Calculated properties

## polar orthorhombic (Pca21) Hf0.5Zr0.5O2 with Sc on 6.25% of the cation sites and Ta on 6.25% of the cation sites, stress-free, one quasi-random Hf14Zr14Sc2Ta2O64 cell
r2SCAN meta-GGA results
remark: not checked against measurements
cell length a: 5.257 Å
b-axis lattice parameter: 5.036 Å
c-axis lattice parameter: 5.068 Å

## a-Y2O3, reaction Y-O + H2O → Y-OH + H-O of one molecule with one Y-O bond, after reaction at one 2.32 Å bond chosen for a low-lying TS, a site with 6 O neighbors on the attacked Y and 3 Y on the leaving O, at 96° and 131° to the bond
r2SCAN+rVV10 results
remark: a learned potential made the glass; other bonds change too; the molecule falls apart with no barrier
partial charge of the attacked yttrium from Bader analysis: 2.19 e
Bader charge q(O) of the leaving atom: -1.45 e
QTAIM charge of the molecule's O atom: -1.36 e
net Bader charge on the transferring H: 0.66 e

## Pca2_1 Hf0.5Zr0.5O2 (001) slab in vacuum (6 cation layers), polar axis along c, alternating Hf/Zr layers, uptake of 1 NH3 per 26 Å² on each face, face polarity labels taken from the as-cut slab
r2SCAN+rVV10 results
remark: not checked against measurements; the film left that phase as it relaxed, and what it became depends on the search
expansion (+) or contraction (−) of the 1–2 cation layer spacing relative to bulk (numbering starts at the face the polarization points toward): -10.2 %
expansion (+) or contraction (−) of the 2–3 cation layer spacing relative to bulk (numbering starts at the face the polarization points toward): 12.1 %
expansion (+) or contraction (−) of the 3–4 cation layer spacing relative to bulk (numbering starts at the face the polarization points toward): -9.1 %
expansion (+) or contraction (−) of the 4–5 cation layer spacing relative to bulk (numbering starts at the face the polarization points toward): 12.2 %
expansion (+) or contraction (−) of the 5–6 cation layer spacing relative to bulk (numbering starts at the face the polarization points toward): -10.0 %

## sphalerite-type AlN with Ca and Ta occupying 33.3% and 16.7% of the cation sublattice, respectively, zero pressure, one Al24Ca16Ta8N48 SQS
r2SCAN+rVV10 results
V per cation: 26.32 Å3

## alpha-Al2O3 (R-3c), H(i)–Zr(Al) center, charge -1, C3 symmetry, local vibrational mode: the 2nd highest of 2, 2-fold degenerate
r2SCAN meta-GGA results
deuterium isotopic shift Δν in the harmonic approximation (D substituted for the defect H): -311.1 1/cm
ratio of harmonic wavenumbers before and after replacing the H atom in the defect with deuterium: 1.350

## Cu (Fm-3m), free-standing 1.86 nm thick (111) film, 9 atomic layers, 300 K, current along [1-21]
RPBE on rescaled r2SCAN geometries results
remark: not checked against measurements
ballistic conductance per unit width at E − E_F = -0.2 eV: 25.3 G₀/nm
ballistic conductance per unit width at E − E_F = -0.1 eV: 25.6 G₀/nm
ballistic conductance per unit width at E − E_F = +0.1 eV: 26.0 G₀/nm
ballistic conductance per unit width at E − E_F = +0.2 eV: 26.2 G₀/nm

## reaction SiCl2BrI(g) + e⁻ → SiCl2Br⁺(g) + I⁻(g) + e⁻
CCSD(T)//ωB97X-D3(BJ) results
remark: not checked against measurements
thermochemical onset at 0 K: 7.81 eV

## monoclinic Ga2O3, H(i)–Al(Ga) center, charge +1, on the Ga site with 6 O at 1.94 to 2.08 Å, atom: Ga with 4 O at 1.81 to 1.94 Å, 2.3 Å from the defect
r2SCAN ΔSCF results
remark: such values missed their lab check, which had only other elements
ΔE_B(Ga 2p) relative to the same site in the perfect lattice: 0.79 eV
Ga 2p XPS chemical shift vs. the mean of all gallium sites in the defect-free crystal: 0.83 eV
initial-state Ga 2p binding-energy shift with respect to the corresponding site in the pristine crystal: 0.76 eV
final-state term of the Ga 2p CLS (referenced to the equivalent site in the defect-free bulk): 0.03 eV

## amorphous multicomponent oxide with In, Ga and Zn cations in a mole ratio of 1:3:2, O atom (bonded to 1 In, 1 Ga and 1 Zn; 2.98 Å from the defect) at an O vacancy holding one H (charge -1; as H on metal; the missing O was bonded to 2 In and 1 Ga; nearest metals In at 1.4 Å, In at 1.8 Å, Ga at 2.3 Å, Zn at 3.4 Å and Zn at 3.4 Å)
HSE06 on r2SCAN geometries results
remark: such values missed their lab check; a learned potential made the glass; metals trap two of the electrons, and in HSE06 such forms are almost never as stable as charge +1
C_Q(¹⁷O): -4.81 MHz

## gas-phase protolysis Ru(C2H5)Cp(CO)2 + HCl → Ru(C2H5)Cl(CO)2 + CpH
transition-state theory with Eckart tunneling on r2SCAN-D4//ωB97X-D3(BJ) (ωB97X-V for some structures) results
remark: the same calculation in ωB97M-V missed its lab check on rates; part of the path wasn't followed, so the barrier may be higher; a lower saddle may exist
base-10 logarithm of the limiting high-pressure rate constant k_∞ in cm³ molecule⁻¹ s⁻¹ at 100 °C: -27.9
base-10 logarithm of the limiting high-pressure rate constant k_∞ in cm³ molecule⁻¹ s⁻¹ at 200 °C: -24.7
base-10 logarithm of the limiting high-pressure rate constant k_∞ in cm³ molecule⁻¹ s⁻¹ at 300 °C: -22.6
base-10 logarithm of the limiting high-pressure rate constant k_∞ in cm³ molecule⁻¹ s⁻¹ at 400 °C: -21.1

## perovskite (SrHfO3)_8 containing 1 Hf-site Ta and 1 O-site N, lowest-energy configuration found, zero stress, space group P1
DFT (PBEsol) results
remark: not checked against measurements
calculated band-gap energy: 3.06 eV

## aqueous-phase transformation of octahedral [GaCl(OH)(H2O)4]⁺ (S = 0) into trigonal bipyramidal [GaCl(OH)(H2O)3]⁺ (S = 0), water gained or lost referenced to the liquid
ωB97M-V/SMD//B3LYP-D4 with 12 explicit outer waters and a learned potential's vibrations results
remark: not checked against measurements; unsure by about 10 kJ/mol
change in standard Gibbs free energy at 25 °C: 5.0 kJ/mol

## phi-AgIn2 (I4/mcm), (100) top surface, current along [001], single crystal with fully diffuse surfaces
r2SCAN + a Boltzmann size-effect model results
remark: not checked against measurements; its bulk resistivity comes from a calculation that missed its lab check
295 K resistivity of a square nanowire, 5 nm × 5 nm cross-section: 29.8 micro-ohm cm
295 K resistivity of a square nanowire, 10 nm × 10 nm cross-section: 22.2 micro-ohm cm
295 K resistivity of a square nanowire, 20 nm × 20 nm cross-section: 17.9 micro-ohm cm

## Ni–Tc pair (neutral atoms, isolated), lowest-energy state found, ratio of the interatomic potential to the unscreened nuclear repulsion
scalar-relativistic r2SCAN results
remark: not checked against measurements; r2SCAN's free Tc atom has a configuration that isn't the lowest in CCSD(T)
screening function φ(0.9 Å): 0.00939
screening function φ(1 Å): 0.00626
screening function φ(1.1 Å): 0.00413
screening function φ(1.2 Å): 0.00268
screening function φ(1.3 Å): 0.00170
screening function φ(1.4 Å): 0.00103

## oxygen vacancy containing a single hydrogen atom, low-density amorphous InGaZnO4, 4.75 g/cc, site average, E_F at the conduction-band edge, referenced to ½O2 and ½H2
HSE06 hybrid DFT results
remark: a learned potential made the glass; not checked against measurements; some of its traps are shallow in r2SCAN, and may ionise in a larger cell
defect formation energy E^f[X^q] for q = -1: 3.96 eV

## wurtzite ZnO, F(O)–Cu(Zn) center, charge +1, spin 1/2, about Cs symmetry, nucleus: Cu with 3 O at 1.87 to 1.90 Å, part of the defect and with the most spin
PBEsol on HSE06 geometries results
remark: transition-metal guests' couplings missed their lab check; the orbital term is left out, and may be large
⁶³Cu anisotropic hyperfine constant b (A∥ = a + 2b): -200 MHz

## Si(001)-(2×1) with all other surface sites capped by H, reaction Si2H5* + H* → SiH2* + SiH4(g) (elimination from an adsorbed fragment; the group's SiH3 leaves with the other site's H) at neighbouring atoms of two dimers in one row (Ge-Si2H5 and Ge-H), periodic surface cell, 2.36 nm²
r2SCAN+rVV10 results
zero-point vibrational energy correction to the barrier height: -0.08 eV
zero-point energy correction to the reaction energy to the separated products: -0.04 eV

## the reaction NH3* + I* → NH2* + HI* on Al/Ni-terminated NiAl(110)
harmonic transition-state theory on rev-vdW-DF2 results
remark: this method missed its lab check on barriers
log10 of the forward rate constant in site⁻¹ s⁻¹ at 200 °C and unit coverages: -7.4
log10 of the forward rate constant in site⁻¹ s⁻¹ at 300 °C and unit coverages: -4.1
log10 of the forward rate constant in site⁻¹ s⁻¹ at 400 °C and unit coverages: -1.7
log10 of the reverse rate constant in s⁻¹ at 300 °C, per site at unit coverages: 8.9

## CH3C(C)OH adsorbed on Rh(211)
rev-vdW-DF2 results
q_ads (Bader): -0.25 e
ΔΦ (after minus before adsorption) at one adsorbate per 1.07 nm²: -0.33 eV
highest adsorbate normal-mode frequency (harmonic approximation): 3101 1/cm

## reaction Al(iPr-amd)Cl* → Al(iPr-amd)* + Cl* on Al/Co-terminated CoAl(110), iPr-amd: N,N'-diisopropylacetamidinate
rev-vdW-DF2 results
remark: this method missed its lab check; the program warned about an electronic state
activation barrier relative to the adsorbed reactant: 0.12 eV

## Cu2O(100) with 5.6×10¹⁴ cm⁻² bridging OH (copper native oxide model), reaction HfCl4 → HfCl3* + Cl* at a full inhibitor layer of (dimethylamino)trimethylsilane (bound by SiMe3(NMe2) + H* → SiC3H9* + C2H7N; 2.8 per nm²), simulation cell cross-section 1.43 nm²
rev-vdW-DF2//r2SCAN+rVV10 results
remark: not checked against measurements; a product has no bond to the surface, and might desorb; a surface atom is drawn up, over an unknown barrier
energy of the adsorbed products relative to the separated reactants: -0.92 eV

## β-Si3N4(0001) surface terminated with 6.0 OH nm⁻² and 6.0 NH nm⁻², tetraisopropoxohafnium adsorbed, at a gas pressure of 10 Pa, in a 1.50 nm² simulation cell
transition-state theory on optB88-vdW//r2SCAN+rVV10 results
remark: not checked against measurements; the slab has a lower form
log10 θ_eq of the intact molecule at 250 °C, neglecting reactions: -0.6

## (2×1)-reconstructed Si(100) carrying one H on every dimer atom, etch step (*Si)SiF3 → *SiF + SiF2(g) (SiF2 leaving; once the site has reacted with 2 HF), 1.18 nm^2 surface supercell
HSE06-D3(BJ)//r2SCAN+rVV10 results
remark: r2SCAN+rVV10 missed its lab check on desorption
ΔE_rxn including desorption of the products: 2.25 eV
desorption energy of the gaseous reaction product: 0.44 eV

## appearance of Br⁺ from gaseous MoBr3 under electron impact (co-products: MoBr2 + 2 e⁻)
ωB97M-V//ωB97X-D3(BJ) results
remark: not checked against measurements
thermochemical onset at 0 K: 14.90 eV